Relaxed structures from a DFT study of WCl5 adsorbed on bare rutile SnO2(110)

They can include metastable forms and reference structures, such as a clean host or a free molecule. Learned potentials proposed many of the starting structures, and made any amorphous part.

A slab (Cl5O96Sn48W, net moment 1 μB), relaxed in r2SCAN+rVV10 with the first 72 atoms held:
150
Lattice="11.7086 0 0 4.0184 10.9974 0 0 0 34" pbc="T T F"
O 7.163 0.916 5
O 9.784 2.749 5
O 12.405 4.582 5
O 3.318 6.415 5
O 5.939 8.248 5
O 8.56 10.081 5
Sn 5.852 0 6.164
Sn 8.473 1.833 6.164
Sn 11.095 3.666 6.164
Sn 13.716 5.498 6.164
Sn 4.628 7.331 6.164
Sn 7.25 9.164 6.164
O 9.682 0.104 6.285
O 4.644 1.728 6.286
O 12.303 1.937 6.285
O 7.265 3.561 6.286
O 3.216 3.77 6.285
O 9.886 5.394 6.286
O 5.837 5.603 6.285
O 12.507 7.226 6.286
O 8.458 7.436 6.285
O 3.42 9.059 6.286
O 11.079 9.269 6.285
O 6.041 10.892 6.286
Sn 11.706 0 6.57
Sn 2.619 1.833 6.57
Sn 5.24 3.666 6.57
Sn 7.861 5.498 6.57
Sn 10.482 7.331 6.57
Sn 13.104 9.164 6.57
O 7.163 0.916 7.616
O 9.784 2.749 7.616
O 12.405 4.582 7.616
O 3.318 6.415 7.616
O 5.939 8.248 7.616
O 8.56 10.08 7.616
O 11.706 0 8.556
O 2.619 1.833 8.556
O 5.24 3.666 8.556
O 7.861 5.499 8.556
O 10.482 7.332 8.556
O 13.103 9.165 8.556
Sn 7.163 0.916 9.634
Sn 9.784 2.749 9.634
Sn 12.405 4.582 9.634
Sn 3.317 6.415 9.634
Sn 5.939 8.248 9.634
Sn 8.56 10.081 9.634
O 9.226 0.756 9.745
O 5.099 1.077 9.744
O 11.848 2.589 9.745
O 7.72 2.91 9.744
O 2.76 4.421 9.745
O 10.341 4.743 9.744
O 5.381 6.254 9.745
O 12.962 6.576 9.744
O 8.002 8.087 9.745
O 3.875 8.409 9.744
O 10.623 9.92 9.745
O 6.496 10.242 9.744
Sn 1.308 0.916 9.898
Sn 3.929 2.749 9.898
Sn 6.551 4.582 9.898
Sn 9.172 6.415 9.898
Sn 11.793 8.248 9.898
Sn 14.414 10.081 9.898
O 11.706 0 11.166
O 2.619 1.833 11.166
O 5.24 3.666 11.166
O 7.861 5.498 11.166
O 10.482 7.331 11.166
O 13.104 9.164 11.166
O 7.191 0.909 11.735
O 9.794 2.729 11.744
O 12.4 4.553 11.725
O 3.317 6.428 11.723
O 5.932 8.258 11.729
O 8.552 10.089 11.728
Sn 5.857 0.003 12.987
Sn 8.483 1.838 13.039
Sn 11.082 3.655 13.029
Sn 13.715 5.495 12.972
Sn 4.632 7.329 12.995
Sn 7.255 9.161 12.994
O 4.69 1.674 13.125
O 12.541 7.165 13.121
O 11.032 9.32 13.139
O 9.66 0.151 13.209
Sn 2.634 1.836 13.22
O 12.268 1.974 13.208
O 7.304 3.507 13.15
Sn 5.248 3.664 13.249
O 3.185 3.828 13.15
O 9.922 5.338 13.15
O 5.797 5.66 13.153
Sn 10.48 7.325 13.243
O 8.417 7.491 13.15
O 3.463 9.011 13.185
Sn 13.092 9.154 13.21
O 6.073 10.834 13.181
Sn 4.021 10.992 13.246
Sn 7.862 5.495 13.251
O 7.141 0.912 14.347
O 12.426 4.59 14.313
O 3.313 6.429 14.34
O 5.939 8.255 14.344
O 9.773 2.757 14.396
O 8.548 10.093 14.352
O 2.71 1.803 15.237
O 13.064 9.094 15.218
O 5.26 3.654 15.277
O 7.842 5.512 15.276
O 10.465 7.336 15.265
O 4.061 10.935 15.372
Sn 7.17 0.901 16.335
Sn 12.428 4.563 16.289
Sn 3.314 6.423 16.328
Sn 5.959 8.222 16.323
Sn 8.563 10.082 16.339
O 9.21 0.751 16.443
O 11.873 2.598 16.408
Sn 9.801 2.741 16.443
O 10.421 4.699 16.512
Sn 1.383 0.965 16.584
O 7.757 2.818 16.628
O 2.74 4.466 16.593
O 5.333 6.305 16.627
O 13 6.5 16.595
O 7.971 8.152 16.622
O 10.6 9.959 16.622
Sn 14.327 10.009 16.555
O 5.141 1.01 16.657
Sn 3.968 2.764 16.722
Sn 6.567 4.564 16.731
Sn 9.178 6.387 16.711
Sn 11.758 8.196 16.711
O 3.936 8.393 16.652
O 6.491 10.186 16.701
O 13.174 9.041 17.82
O 2.593 1.848 17.854
O 5.247 3.674 17.911
O 7.881 5.476 17.89
O 10.466 7.307 17.901
O 11.397 0.193 18.069
Cl 10.273 2.868 18.957
Cl 8.556 0.268 19.487
W 10.838 0.532 19.826
Cl 1.264 1.139 20.314
Cl 15.051 9.414 20.542
Cl 10.286 1.479 21.852

A slab (Cl5O96Sn48W, net moment 1 μB), relaxed in r2SCAN+rVV10 with the first 72 atoms held:
150
Lattice="11.7086 0 0 4.0184 10.9974 0 0 0 34" pbc="T T F"
O 7.163 0.916 5
O 9.784 2.749 5
O 12.405 4.582 5
O 3.318 6.415 5
O 5.939 8.248 5
O 8.56 10.081 5
Sn 5.852 0 6.164
Sn 8.473 1.833 6.164
Sn 11.095 3.666 6.164
Sn 13.716 5.498 6.164
Sn 4.628 7.331 6.164
Sn 7.25 9.164 6.164
O 9.682 0.104 6.285
O 4.644 1.728 6.286
O 12.303 1.937 6.285
O 7.265 3.561 6.286
O 3.216 3.77 6.285
O 9.886 5.394 6.286
O 5.837 5.603 6.285
O 12.507 7.226 6.286
O 8.458 7.436 6.285
O 3.42 9.059 6.286
O 11.079 9.269 6.285
O 6.041 10.892 6.286
Sn 11.706 0 6.57
Sn 2.619 1.833 6.57
Sn 5.24 3.666 6.57
Sn 7.861 5.498 6.57
Sn 10.482 7.331 6.57
Sn 13.104 9.164 6.57
O 7.163 0.916 7.616
O 9.784 2.749 7.616
O 12.405 4.582 7.616
O 3.318 6.415 7.616
O 5.939 8.248 7.616
O 8.56 10.08 7.616
O 11.706 0 8.556
O 2.619 1.833 8.556
O 5.24 3.666 8.556
O 7.861 5.499 8.556
O 10.482 7.332 8.556
O 13.103 9.165 8.556
Sn 7.163 0.916 9.634
Sn 9.784 2.749 9.634
Sn 12.405 4.582 9.634
Sn 3.317 6.415 9.634
Sn 5.939 8.248 9.634
Sn 8.56 10.081 9.634
O 9.226 0.756 9.745
O 5.099 1.077 9.744
O 11.848 2.589 9.745
O 7.72 2.91 9.744
O 2.76 4.421 9.745
O 10.341 4.743 9.744
O 5.381 6.254 9.745
O 12.962 6.576 9.744
O 8.002 8.087 9.745
O 3.875 8.409 9.744
O 10.623 9.92 9.745
O 6.496 10.242 9.744
Sn 1.308 0.916 9.898
Sn 3.929 2.749 9.898
Sn 6.551 4.582 9.898
Sn 9.172 6.415 9.898
Sn 11.793 8.248 9.898
Sn 14.414 10.081 9.898
O 11.706 0 11.166
O 2.619 1.833 11.166
O 5.24 3.666 11.166
O 7.861 5.498 11.166
O 10.482 7.331 11.166
O 13.104 9.164 11.166
O 7.192 0.91 11.725
O 9.799 2.733 11.744
O 12.401 4.553 11.735
O 3.312 6.426 11.728
O 5.931 8.257 11.729
O 8.548 10.085 11.723
Sn 5.856 -0.001 12.972
Sn 8.487 1.841 13.029
Sn 11.086 3.658 13.039
Sn 13.711 5.495 12.987
Sn 4.629 7.325 12.994
Sn 7.251 9.16 12.995
O 4.69 1.675 13.122
O 3.183 3.832 13.139
O 12.541 7.165 13.125
O 11.035 9.317 13.15
O 9.66 0.15 13.208
Sn 2.633 1.84 13.21
O 12.266 1.974 13.209
O 7.305 3.508 13.151
Sn 5.247 3.666 13.242
O 9.923 5.338 13.151
O 5.799 5.66 13.15
Sn 10.481 7.323 13.249
O 8.418 7.492 13.152
O 3.464 9.01 13.181
Sn 13.095 9.151 13.22
O 6.072 10.835 13.185
Sn 4.02 10.99 13.246
Sn 7.864 5.496 13.251
O 7.148 0.899 14.312
O 12.417 4.601 14.347
O 5.932 8.25 14.344
O 8.549 10.089 14.341
O 9.78 2.761 14.397
O 3.31 6.43 14.352
O 2.698 1.846 15.218
O 13.1 9.069 15.237
O 5.241 3.684 15.265
O 7.855 5.521 15.276
O 10.486 7.309 15.277
O 4.059 10.934 15.372
Sn 7.172 0.888 16.289
Sn 12.417 4.57 16.334
Sn 3.315 6.413 16.339
Sn 5.956 8.219 16.323
Sn 8.553 10.086 16.328
O 9.209 0.735 16.408
O 11.857 2.602 16.447
Sn 9.785 2.729 16.444
O 7.735 2.82 16.513
Sn 1.406 0.973 16.555
O 5.157 1.015 16.594
O 2.732 4.457 16.623
O 10.415 4.676 16.627
O 5.332 6.306 16.622
O 7.971 8.15 16.628
O 10.588 9.954 16.593
Sn 14.343 10.027 16.584
Sn 3.99 2.764 16.711
Sn 6.574 4.566 16.711
Sn 9.183 6.393 16.731
O 13.01 6.513 16.656
Sn 11.765 8.216 16.722
O 3.928 8.394 16.701
O 6.49 10.178 16.651
O 2.711 1.724 17.82
O 5.269 3.672 17.901
O 7.876 5.471 17.89
O 10.472 7.327 17.911
O 13.098 9.193 17.853
O 11.631 0.352 18.069
Cl 9.507 2.327 18.958
Cl 12.54 3.039 19.497
W 11.505 0.99 19.828
Cl 14.222 10.188 20.312
Cl 1.716 0.076 20.542
Cl 10.801 1.828 21.854

A slab (Cl5O96Sn48W, net moment 1 μB), relaxed in r2SCAN+rVV10 with the first 72 atoms held:
150
Lattice="11.7086 0 0 4.0184 10.9974 0 0 0 34" pbc="T T F"
O 7.163 0.916 5
O 9.784 2.749 5
O 12.405 4.582 5
O 3.318 6.415 5
O 5.939 8.248 5
O 8.56 10.081 5
Sn 5.852 0 6.164
Sn 8.473 1.833 6.164
Sn 11.095 3.666 6.164
Sn 13.716 5.498 6.164
Sn 4.628 7.331 6.164
Sn 7.25 9.164 6.164
O 9.682 0.104 6.285
O 4.644 1.728 6.286
O 12.303 1.937 6.285
O 7.265 3.561 6.286
O 3.216 3.77 6.285
O 9.886 5.394 6.286
O 5.837 5.603 6.285
O 12.507 7.226 6.286
O 8.458 7.436 6.285
O 3.42 9.059 6.286
O 11.079 9.269 6.285
O 6.041 10.892 6.286
Sn 11.706 0 6.57
Sn 2.619 1.833 6.57
Sn 5.24 3.666 6.57
Sn 7.861 5.498 6.57
Sn 10.482 7.331 6.57
Sn 13.104 9.164 6.57
O 7.163 0.916 7.616
O 9.784 2.749 7.616
O 12.405 4.582 7.616
O 3.318 6.415 7.616
O 5.939 8.248 7.616
O 8.56 10.08 7.616
O 11.706 0 8.556
O 2.619 1.833 8.556
O 5.24 3.666 8.556
O 7.861 5.499 8.556
O 10.482 7.332 8.556
O 13.103 9.165 8.556
Sn 7.163 0.916 9.634
Sn 9.784 2.749 9.634
Sn 12.405 4.582 9.634
Sn 3.317 6.415 9.634
Sn 5.939 8.248 9.634
Sn 8.56 10.081 9.634
O 9.226 0.756 9.745
O 5.099 1.077 9.744
O 11.848 2.589 9.745
O 7.72 2.91 9.744
O 2.76 4.421 9.745
O 10.341 4.743 9.744
O 5.381 6.254 9.745
O 12.962 6.576 9.744
O 8.002 8.087 9.745
O 3.875 8.409 9.744
O 10.623 9.92 9.745
O 6.496 10.242 9.744
Sn 1.308 0.916 9.898
Sn 3.929 2.749 9.898
Sn 6.551 4.582 9.898
Sn 9.172 6.415 9.898
Sn 11.793 8.248 9.898
Sn 14.414 10.081 9.898
O 11.706 0 11.166
O 2.619 1.833 11.166
O 5.24 3.666 11.166
O 7.861 5.498 11.166
O 10.482 7.331 11.166
O 13.104 9.164 11.166
O 7.171 0.907 11.729
O 9.791 2.739 11.728
O 12.41 4.571 11.729
O 3.31 6.429 11.729
O 5.929 8.261 11.728
O 8.549 10.092 11.729
Sn 5.851 0.001 12.997
Sn 8.472 1.835 12.995
Sn 11.093 3.668 12.995
Sn 13.715 5.499 12.997
Sn 4.628 7.331 12.995
Sn 7.249 9.164 12.995
O 4.688 1.676 13.148
O 3.181 3.832 13.146
O 12.54 7.167 13.148
O 11.033 9.322 13.145
Sn 11.706 0.001 13.246
O 9.652 0.159 13.189
Sn 2.628 1.841 13.222
O 12.261 1.984 13.189
O 7.305 3.506 13.155
O 9.923 5.337 13.155
O 5.798 5.662 13.152
O 8.416 7.492 13.152
O 3.46 9.015 13.192
Sn 13.093 9.159 13.222
O 6.069 10.839 13.192
Sn 5.244 3.67 13.251
Sn 7.86 5.5 13.253
Sn 10.477 7.329 13.251
O 7.169 0.911 14.348
O 9.782 2.751 14.342
O 12.407 4.574 14.348
O 3.315 6.423 14.348
O 5.94 8.245 14.342
O 8.553 10.085 14.348
O 2.655 1.863 15.239
O 13.062 9.141 15.239
O 5.251 3.678 15.279
O 7.859 5.502 15.284
O 10.467 7.326 15.28
O 11.704 0.003 15.355
Sn 7.167 0.907 16.335
Sn 9.773 2.765 16.324
Sn 12.411 4.575 16.335
Sn 3.309 6.426 16.335
Sn 5.947 8.236 16.324
Sn 8.552 10.093 16.335
O 9.227 0.799 16.606
Sn 1.376 0.967 16.598
O 5.136 1.029 16.618
O 11.806 2.603 16.606
O 7.76 2.839 16.636
O 2.724 4.477 16.624
O 10.393 4.681 16.636
O 5.326 6.321 16.64
O 12.995 6.524 16.618
O 7.959 8.162 16.64
O 3.913 8.398 16.601
O 10.584 9.973 16.624
Sn 14.344 10.034 16.598
O 6.493 10.202 16.601
Sn 3.963 2.775 16.724
Sn 6.555 4.588 16.738
Sn 9.164 6.413 16.738
Sn 11.757 8.226 16.724
O 2.619 1.833 17.851
O 5.251 3.675 17.913
O 7.861 5.499 17.907
O 10.47 7.324 17.913
O 13.103 9.165 17.852
O 11.707 -0.001 18.027
Cl 9.45 0.401 19.94
Cl 12.105 2.257 19.94
Cl 3.629 8.727 19.928
Cl 6.282 10.582 19.928
W 4.02 10.991 19.932
Cl 4.026 10.984 22.226

A slab (Cl5O96Sn48W, net moment 1 μB), relaxed in r2SCAN+rVV10 with the first 72 atoms held:
150
Lattice="11.7086 0 0 4.0184 10.9974 0 0 0 34" pbc="T T F"
O 7.163 0.916 5
O 9.784 2.749 5
O 12.405 4.582 5
O 3.318 6.415 5
O 5.939 8.248 5
O 8.56 10.081 5
Sn 5.852 0 6.164
Sn 8.473 1.833 6.164
Sn 11.095 3.666 6.164
Sn 13.716 5.498 6.164
Sn 4.628 7.331 6.164
Sn 7.25 9.164 6.164
O 9.682 0.104 6.285
O 4.644 1.728 6.286
O 12.303 1.937 6.285
O 7.265 3.561 6.286
O 3.216 3.77 6.285
O 9.886 5.394 6.286
O 5.837 5.603 6.285
O 12.507 7.226 6.286
O 8.458 7.436 6.285
O 3.42 9.059 6.286
O 11.079 9.269 6.285
O 6.041 10.892 6.286
Sn 11.706 0 6.57
Sn 2.619 1.833 6.57
Sn 5.24 3.666 6.57
Sn 7.861 5.498 6.57
Sn 10.482 7.331 6.57
Sn 13.104 9.164 6.57
O 7.163 0.916 7.616
O 9.784 2.749 7.616
O 12.405 4.582 7.616
O 3.318 6.415 7.616
O 5.939 8.248 7.616
O 8.56 10.08 7.616
O 11.706 0 8.556
O 2.619 1.833 8.556
O 5.24 3.666 8.556
O 7.861 5.499 8.556
O 10.482 7.332 8.556
O 13.103 9.165 8.556
Sn 7.163 0.916 9.634
Sn 9.784 2.749 9.634
Sn 12.405 4.582 9.634
Sn 3.317 6.415 9.634
Sn 5.939 8.248 9.634
Sn 8.56 10.081 9.634
O 9.226 0.756 9.745
O 5.099 1.077 9.744
O 11.848 2.589 9.745
O 7.72 2.91 9.744
O 2.76 4.421 9.745
O 10.341 4.743 9.744
O 5.381 6.254 9.745
O 12.962 6.576 9.744
O 8.002 8.087 9.745
O 3.875 8.409 9.744
O 10.623 9.92 9.745
O 6.496 10.242 9.744
Sn 1.308 0.916 9.898
Sn 3.929 2.749 9.898
Sn 6.551 4.582 9.898
Sn 9.172 6.415 9.898
Sn 11.793 8.248 9.898
Sn 14.414 10.081 9.898
O 11.706 0 11.166
O 2.619 1.833 11.166
O 5.24 3.666 11.166
O 7.861 5.498 11.166
O 10.482 7.331 11.166
O 13.104 9.164 11.166
O 7.147 0.884 11.731
O 9.773 2.779 11.725
O 12.384 4.608 11.731
O 3.324 6.43 11.734
O 5.987 8.234 11.76
O 8.567 10.034 11.767
Sn 8.467 1.825 12.968
Sn 11.096 3.664 13.001
Sn 2.014 5.502 12.988
Sn 4.648 7.343 13.022
O 9.655 0.169 13.13
O 4.67 1.669 13.136
O 12.259 1.998 13.146
O 7.293 3.499 13.134
O 3.164 3.826 13.134
O 3.475 9.015 13.117
Sn 7.252 9.167 13.11
Sn 9.848 10.983 13.051
Sn 5.224 3.651 13.216
O 9.921 5.351 13.235
Sn 7.842 5.479 13.206
O 5.793 5.645 13.165
O 12.542 7.179 13.187
Sn 10.494 7.338 13.225
Sn 13.135 9.177 13.198
O 11.059 9.31 13.225
O 6.075 10.843 13.168
Sn 0.006 0.003 13.256
Sn 2.615 1.829 13.25
O 8.44 7.463 13.27
O 7.193 0.933 14.325
O 9.771 2.759 14.342
O 3.286 6.433 14.347
O 12.396 4.599 14.35
O 5.909 8.232 14.412
O 8.569 10.09 14.43
O 5.176 3.622 15.227
O 13.272 9.177 15.211
O 11.691 0.033 15.29
O 2.57 1.869 15.273
O 7.808 5.356 15.258
O 10.595 7.295 15.383
Sn 7.172 0.91 16.309
Sn 9.786 2.729 16.325
Sn 12.409 4.569 16.332
Sn 3.318 6.409 16.331
O 8.025 8.059 16.346
O 5.177 1.061 16.442
Sn 9.11 6.371 16.416
O 10.674 9.928 16.417
O 5.348 6.23 16.488
Sn 5.967 8.206 16.463
Sn 11.967 8.364 16.492
Sn 8.572 10.085 16.519
O 6.519 10.155 16.526
O 9.191 0.798 16.625
O 2.715 4.486 16.626
Sn 6.425 4.479 16.608
O 10.339 4.738 16.645
Sn 1.331 0.885 16.723
Sn 3.9 2.698 16.714
O 11.789 2.661 16.66
O 7.761 2.872 16.651
O 12.947 6.535 16.698
O 3.915 8.318 16.679
Sn 14.488 10.1 16.76
O 7.804 5.466 17.849
O 0.028 0.015 17.939
O 2.61 1.814 17.901
O 5.204 3.636 17.882
O 13.096 9.169 17.868
O 9.566 7.033 18.413
Cl 8.863 10.163 18.868
Cl 6.4 7.845 18.985
W 8.393 6.223 19.522
Cl 9.936 4.695 20.16
Cl 6.748 4.917 20.451
Cl 8.613 7.632 21.253
